With HSE06@PBE, we obtain for the (11-20) face of LaYO3 [P3m1, No. 156] (t_film = 5.7 Å) an ionisation energy of 5.02 eV.

Calculations on a freestanding sheet of α-PtO2 [P-3m1, No. 164] (2-layer-thick film) with rev-vdW-DF2 yield an ionisation energy of 7.20 eV.

With GGA-PBE, we obtain for the (010) face of monoclinic LiYO2 [P21/c, No. 14] (t_film = 6.1 Å) an ionisation energy of 4.61 eV.

With GGA-PBEsol, we obtain for the (010) face of In2GaAsP2 [Cc, No. 9] (t_film = 18.5 Å) an ionisation energy of 5.11 eV.

With r²SCAN, we obtain for the (010) face of NaNO2 [Imm2, No. 44] (t_film = 13.5 Å) an ionisation energy of 6.59 eV.

With rev-vdW-DF2, we obtain for a sheet of In3Se2S [Cm] (2 layers) an ionisation energy of 5.83 eV.

With DFT-LDA, we obtain for a freestanding sheet of BiSb3SeTe5 [Cm, No. 8] (2-layer-thick film) an ionisation energy of 5.04 eV.

With WC, we obtain for the (010) face of InGaAlP3 [Cm, No. 8] (t_film = 4.0 Å) an ionisation energy of 5.56 eV.